Computed values

Calculations on Zr2CuZn3 in P6/mmm with r²SCAN yield a formation enthalpy of -0.28 eV per atom. With r2SCAN+U, we obtain for Li3MgNbO5 in C2/c a formation enthalpy of -2.76 eV per atom. Calculations on rubidium dititanate in C2/m with r²SCAN yield a formation enthalpy of -2.90 eV per atom. With r2SCAN+rVV10, we obtain for HgB2O3F2 in P31m a formation enthalpy of -2.24 eV per atom. Calculations on SnTe in Cmc21 with r2SCAN+rVV10 yield a formation enthalpy of -0.27 eV per atom. Experimentally, SnTe (Fm-3m) has a formation enthalpy of -60.7 kJ/mol, or -0.315 eV/atom (298 K). Calculations on HgAuF4 in P-1 with r²SCAN yield a formation enthalpy of -1.30 eV per atom. With r²SCAN, we obtain for OsGeP4 in C2/c a formation enthalpy of -0.32 eV per atom. Calculations on BaIrP in P2_13 with r²SCAN yield a formation enthalpy of -1.09 eV per atom. With PBE, we obtain for Si7Sb in I-42m a formation enthalpy of 0.13 eV per atom. Calculations on Hf2MoIn in Fm-3m with r²SCAN yield a formation enthalpy of -0.15 eV per atom. Calculations on KPb2I5 in I4/mcm with r2SCAN+rVV10 yield a formation enthalpy of -0.97 eV per atom. With r²SCAN, we obtain for CsMnN2 in Fd-3m a formation enthalpy of -0.33 eV per atom. Calculations on α-iron disilicide with r²SCAN yield a formation enthalpy of -0.21 eV per atom. In the lab, FeSi2 (P4/mmm) shows a formation enthalpy of -77.8 kJ/mol (tetragonal). Calculations on Hg2ScBr5 in C2/m with r2SCAN+D4 yield a formation enthalpy of -1.22 eV per atom. Calculations on LiNiPdF6 in P4_2nm with r²SCAN yield a formation enthalpy of -2.12 eV per atom. Calculations on Mn2Rh3As in P-3m1 with r²SCAN yield a formation enthalpy of -0.46 eV per atom. Calculations on Sr2NBr in P-3m1 with r2SCAN+rVV10 yield a formation enthalpy of -1.52 eV per atom. With r²SCAN, we obtain for EuCdPb in P6_3mc a formation enthalpy of -0.57 eV per atom. Calculations on MnFe2N3 in I-4m2 with r²SCAN yield a formation enthalpy of -0.26 eV per atom. With r2SCAN+rVV10, we obtain for TlAl2SbO6 in P-3 a formation enthalpy of -2.24 eV per atom. With r²SCAN, we obtain for CdSiN2 in Pna21 a formation enthalpy of -0.73 eV per atom. With r²SCAN, we obtain for LiSiON in Pmn2_1 a formation enthalpy of -2.00 eV per atom. Calculations on KYGeS4 in P2_1/m with r2SCAN+rVV10 yield a formation enthalpy of -1.46 eV per atom. With r2SCAN+rVV10, we obtain for CsLa2CuSe6 in C2/c a formation enthalpy of -1.50 eV per atom. With r²SCAN, we obtain for Sr6NiZnSn in Immm a formation enthalpy of -0.22 eV per atom. Calculations on Zr2IBr5 in Amm2 with r2SCAN+rVV10 yield a formation enthalpy of -1.50 eV per atom. With HSE06, we obtain for KBiTi2O6 in I4mm a formation enthalpy of -2.50 eV per atom. Calculations on Th5O8Se2 in I4/mmm with r²SCAN yield a formation enthalpy of -3.80 eV per atom. Calculations on tetragonal K2SnCl6 in P4/mnc with PBE yield a formation enthalpy of -1.50 eV per atom. When K2SnCl6 (Fm-3m) is measured, the formation enthalpy is -1518 kJ/mol (single crystal, 298 K). With r2SCAN+rVV10, we obtain for K2NiF4-type Rb2MgF4 a formation enthalpy of -3.42 eV per atom. With r²SCAN, we obtain for Mn7Fe2Sb8 in Cm a formation enthalpy of -0.12 eV per atom. Calculations on Mn5Co2Ga in Pmn2_1 with r²SCAN yield a formation enthalpy of -0.11 eV per atom.